{"compound": "NiAg2Sn4", "space_group": "C2/m", "method": "r2SCAN meta-GGA", "avg. NN distance at the Ni site (8 neighbors) [angstrom]": 2.675}